First-principles data

Au5Ge in R32 was studied in r²SCAN, where its ΔH_f equals 0.1 eV/atom. Within r²SCAN, cubic double perovskite NbAlSr2O6 (ε_biax = +2.25% in the (111) plane) is found to have an E_strained − E_unstrained of 14.31 meV/atom and a mean in-plane stress σ_∥ (positive = tensile) of 8.354 GPa. Within PBEsol, tetragonal PtS ((001) in-plane biaxial strain of +1.5%, no out-of-plane cell relaxation) is found to have a conduction-band effective mass of 1.04 m_e. kyanite (Al2SiO5) in P-1 (-2.4% biaxial strain in the (100) plane) was studied in r²SCAN, where its calculated direct band gap equals 7.100 eV. As measured, unstrained Al2SiO5 (kyanite, P-1) has a band gap of 9.4 eV (300 K, normal-incidence specular reflectance).